According to r2SCAN + Landauer transport, W substituting for Ru at the Σ3 (111)[1-10] symmetric tilt grain boundary in CsCl-type RuAl (1.62 solute atoms per nm²) (remark: this method missed its lab check on pure metals' clean boundaries; may not be converged) has a change in specific resistance relative to the clean grain boundary of 0.12 fΩ m², an ASR (area-specific resistance) of 1.62 fΩ m², a ⟨R⟩, average electron reflection probability of 69.3 % and a Landauer G/A of 0.4266 ×10¹⁵ S/m².

At the r2SCAN + Landauer transport level, Zn at the Σ9 symmetric tilt GB in fcc Ir with boundary plane (114) and tilt axis [1-10] (substituting for Ir, 0.8 solute atoms per nm²) (remark: this method missed its lab check on pure metals' clean boundaries; a lower structure may exist; may not be converged) shows a change in specific resistance relative to the clean grain boundary of 0.027 fΩ m², an ASR (area-specific resistance) of 0.577 fΩ m², a ⟨R⟩, average electron reflection probability of 54.1 % and a Landauer G/A of 0.9375 ×10¹⁵ S/m².

At the PBEsol + Landauer transport level, Ta at the Σ19 (331)[1-10] symmetric tilt grain boundary in fcc Cu (substituting for Cu, 0.9 solute atoms per nm²) (remark: the same calculation in r2SCAN missed its lab check on pure metals' clean boundaries; may not be converged) shows a change in specific resistance relative to the clean grain boundary of 0.192 fΩ m², an ASR (area-specific resistance) of 0.444 fΩ m², a ⟨R⟩, average electron reflection probability of 33.9 % and a Landauer G/A of 0.7639 ×10¹⁵ S/m².

According to r2SCAN + Landauer transport, Mn substituting for Al at the Σ5 (310)[001] symmetric tilt grain boundary in θ-CuAl2 (1.1 solute atoms per nm²) (remark: this method missed its lab check on pure metals' clean boundaries; may include another fault beside the boundary; what a magnetic solute adds depends strongly on the functional; may not be converged) has a change in specific resistance relative to the clean grain boundary of 0.070 fΩ m², an ASR (area-specific resistance) of 0.573 fΩ m², a ⟨R⟩, average electron reflection probability of 34.7 % and a Landauer G/A of 0.6052 ×10¹⁵ S/m².

According to r2SCAN + Landauer transport, Ag at the Σ3 (111)[1-10] symmetric tilt grain boundary in bcc W (substituting for W, 2.87 solute atoms per nm²) (remark: this method missed its lab check on pure metals' clean boundaries; the functionals differ widely on the added resistance; may not be converged) has a change in specific resistance relative to the clean grain boundary of 0.14 fΩ m², an ASR (area-specific resistance) of 1.61 fΩ m², a ⟨R⟩, average electron reflection probability of 57.7 % and a Landauer G/A of 0.3579 ×10¹⁵ S/m².

According to LAK + Landauer transport, Ru at the Σ3 (112) symmetric tilt boundary with a [1-10] tilt axis in fcc rhodium (substituting for Rh, 5.65 solute atoms per nm²) (remark: the same calculation in r2SCAN missed its lab check on pure metals' clean boundaries; the solute hardly binds there; the solute's site lies off the boundary plane; may not be converged) has a change in specific resistance relative to the clean grain boundary of 0.066 fΩ m², an ASR (area-specific resistance) of 0.414 fΩ m², a ⟨R⟩, average electron reflection probability of 49.1 % and a Landauer G/A of 1.187 ×10¹⁵ S/m².

According to PBEsol + Landauer transport, Ru replacing Si at the (131) twin boundary of C54-type TiSi2 (2.74 solute atoms per nm², with a the shortest axis and c the longest) (remark: the same calculation in r2SCAN missed its lab check on pure metals' clean boundaries; the solute changed the boundary's structure; may not be converged) has a change in specific resistance relative to the clean grain boundary of 0.060 fΩ m², an ASR (area-specific resistance) of 1.98 fΩ m², a ⟨R⟩, average electron reflection probability of 55.3 % and a Landauer G/A of 0.2789 ×10¹⁵ S/m².

According to LAK + Landauer transport, Ti on the Sc site at the Σ3 (112)[1-10] symmetric tilt GB in L1_2 Al3Sc (0.61 solute atoms per nm²) (remark: the same calculation in r2SCAN missed its lab check on pure metals' clean boundaries; may not be converged) has a change in specific resistance relative to the clean grain boundary of 0.020 fΩ m², an ASR (area-specific resistance) of 1.80 fΩ m², a ⟨R⟩, average electron reflection probability of 50.2 % and a Landauer G/A of 0.2794 ×10¹⁵ S/m².

At the LAK + Landauer transport level, B at the (20-21)[1-210] symmetric tilt grain boundary in hcp Ru (interstitial, 4.18 solute atoms per nm²) (remark: the same calculation in r2SCAN missed its lab check on pure metals' clean boundaries; may not be converged) shows a change in specific resistance relative to the clean grain boundary of 0.017 fΩ m², an ASR (area-specific resistance) of 0.484 fΩ m², a ⟨R⟩, average electron reflection probability of 42.1 % and a Landauer G/A of 0.8712 ×10¹⁵ S/m².